Calculated properties

crystal  space group  method  result
h-indium manganite  No. 185  r2SCAN+U  energy gain of the lowest magnetic state found (collinear or noncollinear) over the trial's own order 5.9 meV per magnetic atom; energy lowering due to spin noncollinearity with the structure frozen 6.0 meV per magnetic atom; ∠(Si, Sj) for the closest spins that are neither parallel nor antiparallel 120 degrees; stabilisation energy of non-collinear magnetic order with respect to the lowest-energy collinear order 5.9 meV per magnetic atom; noncoplanar stabilization energy relative to the most stable coplanar or collinear spin configuration 0.0 meV per magnetic atom; energy of the FM state above the lowest magnetic order (collinear or noncollinear) 45 meV per magnetic atom
Fe2Ti2O7  Cm  r2SCAN+U  energy gain of the lowest magnetic state found (collinear or noncollinear) over the trial's own order 17.6 meV per magnetic atom; energy lowering due to spin noncollinearity with the structure frozen 15.1 meV per magnetic atom; ∠(Si, Sj) for the closest spins that are neither parallel nor antiparallel 90 degrees; stabilisation energy of non-collinear magnetic order with respect to the lowest-energy collinear order 17.6 meV per magnetic atom; noncoplanar stabilization energy relative to the most stable coplanar or collinear spin configuration 0.0 meV per magnetic atom; energy of the FM state above the lowest magnetic order (collinear or noncollinear) 240 meV per magnetic atom
Cs3Fe3Os4O16  No. 215  r2SCAN+U  energy gain of the lowest magnetic state found (collinear or noncollinear) over the trial's own order 0.0 meV per magnetic atom; energy lowering due to spin noncollinearity with the structure frozen 0.0 meV per magnetic atom; stabilisation energy of non-collinear magnetic order with respect to the lowest-energy collinear order 0.0 meV per magnetic atom; noncoplanar stabilization energy relative to the most stable coplanar or collinear spin configuration 0.0 meV per magnetic atom; energy of the FM state above the lowest magnetic order (collinear or noncollinear) 342 meV per magnetic atom; magnetization allowing for noncollinear spins 0.07 T
CaCu3SnTc3O12  Pmmn  r2SCAN+U  energy gain of the lowest magnetic state found (collinear or noncollinear) over the trial's own order 12.5 meV per magnetic atom; energy lowering due to spin noncollinearity with the structure frozen 15.7 meV per magnetic atom; ∠(Si, Sj) for the closest spins that are neither parallel nor antiparallel 121 degrees; stabilisation energy of non-collinear magnetic order with respect to the lowest-energy collinear order 12.5 meV per magnetic atom; noncoplanar stabilization energy relative to the most stable coplanar or collinear spin configuration 0.0 meV per magnetic atom; energy of the FM state above the lowest magnetic order (collinear or noncollinear) 184 meV per magnetic atom
MnHfN2  No. 141  r2SCAN  energy gain of the lowest magnetic state found (collinear or noncollinear) over the trial's own order 0.0 meV per magnetic atom; energy lowering due to spin noncollinearity with the structure frozen 0.0 meV per magnetic atom; stabilisation energy of non-collinear magnetic order with respect to the lowest-energy collinear order 0.0 meV per magnetic atom; noncoplanar stabilization energy relative to the most stable coplanar or collinear spin configuration 0.0 meV per magnetic atom; energy of the FM state above the lowest magnetic order (collinear or noncollinear) 0.0 meV per magnetic atom; magnetization allowing for noncollinear spins 1.16 T
NaY3FeOs3O14  R-3m  r2SCAN+U  energy gain of the lowest magnetic state found (collinear or noncollinear) over the trial's own order 0.0 meV per magnetic atom; energy lowering due to spin noncollinearity with the structure frozen 1.3 meV per magnetic atom; stabilisation energy of non-collinear magnetic order with respect to the lowest-energy collinear order 0.0 meV per magnetic atom; noncoplanar stabilization energy relative to the most stable coplanar or collinear spin configuration 0.0 meV per magnetic atom; energy of the FM state above the lowest magnetic order (collinear or noncollinear) 191 meV per magnetic atom; magnetization allowing for noncollinear spins 0.00 T
Cu2V2O7  P-1  r2SCAN+U  energy gain of the lowest magnetic state found (collinear or noncollinear) over the trial's own order 0.0 meV per magnetic atom; energy lowering due to spin noncollinearity with the structure frozen 0.0 meV per magnetic atom; stabilisation energy of non-collinear magnetic order with respect to the lowest-energy collinear order 0.0 meV per magnetic atom; noncoplanar stabilization energy relative to the most stable coplanar or collinear spin configuration 0.0 meV per magnetic atom; energy of the FM state above the lowest magnetic order (collinear or noncollinear) 4 meV per magnetic atom; magnetization allowing for noncollinear spins 0.00 T
MnInGaAlO6  P1  r2SCAN  energy gain of the lowest magnetic state found (collinear or noncollinear) over the trial's own order 0.7 meV per magnetic atom; energy lowering due to spin noncollinearity with the structure frozen 0.0 meV per magnetic atom; stabilisation energy of non-collinear magnetic order with respect to the lowest-energy collinear order 0.0 meV per magnetic atom; noncoplanar stabilization energy relative to the most stable coplanar or collinear spin configuration 0.0 meV per magnetic atom; energy of the FM state above the lowest magnetic order (collinear or noncollinear) 14 meV per magnetic atom; magnetization allowing for noncollinear spins 0.00 T